Computed values

Compound; Symmetry; Case; Method; Remark; Result
LuScZnIn; #139; +3% biaxial strain in (110), no Poisson relaxation; DFT-PBEsol; -; lowest optical phonon at the zone centre (negative if imaginary) 62.00 cm⁻¹
Cs3AuO (cesium auride oxide); #221; -; SevenNet-0 (machine-learned potential); -; lowest optical phonon at the zone centre (negative if imaginary) 23.02 cm⁻¹
Mo2InGaO8; Imm2; -; DFT-PBEsol; -; lowest optical phonon at the zone centre (negative if imaginary) 91.18 cm⁻¹
BaVO2; #166; -; DFT-HSE06; not the ground state; lowest optical phonon at the zone centre (negative if imaginary) 116.5 cm⁻¹
V2AlC MAX phase; P63/mmc; +4.5% uniaxial strain along [1-100]; DFT-HSE06; -; lowest optical phonon at the zone centre (negative if imaginary) 113.8 cm⁻¹
Al3BP3As; Pmm2; +0.5% biaxial strain in the (001) plane; DFT-r2SCAN; -; "lowest optical phonon at the zone centre (negative if imaginary) 101.8 cm⁻¹; mean lattice thermal conductivity at 300 K 32.36 W/(m K); mean lattice thermal conductivity at 300 K with a single isotope of each element 32.47 W/(m K)"
Y2ScRh3Ni3In3; Imm2; +1% biaxial strain in the (010) plane, other dimensions held; DFT-r2SCAN; -; lowest optical phonon at the zone centre (negative if imaginary) 52.93 cm⁻¹
Mg5Se3Te2; R3m; -; MACE-MPA-0 (machine-learned potential); -; lowest optical phonon at the zone centre (negative if imaginary) 27.30 cm⁻¹